{"compound": "the aqueous oxidation of the Ge-Si bond of GeH(GeH3)(SiH3)-SiH3 (a cluster model of SiGe) by peracetic acid", "system": "3 further explicit waters, etchant at 1 mol/L, one-step oxidation", "method": "r²SCAN-D4/SMD//B3LYP-D4", "remark": "this method missed its lab check; ωB97M-V's barriers for Ge and SiGe are far above those from measured etch rates", "free energy of activation ΔG_act (25 °C, max. rise from reactants or any prior minimum) [kJ mol⁻¹]": 70.5, "log10(k_Eyring/s⁻¹) per bond at 25 °C with 1 mol/L etchant": 0.4}
{"compound": "dissociation of adsorbed CH3N(CH3)CH2CN(CH2)CH3 into adsorbed CH3N(CH2)CCH2 and N(CH3)2 on the Si-terminated NiSi2(111) surface", "method": "harmonic transition-state theory on rev-vdW-DF2", "remark": "this method missed its lab check on barriers", "log10(kf/s⁻¹) at 200 °C": 8.0, "log10(kf/s⁻¹) at 300 °C": 9.1, "log10(kf/s⁻¹) at 400 °C": 9.8, "log10(k_rev/s⁻¹) at 300 °C, per site at unit coverages": 2.3}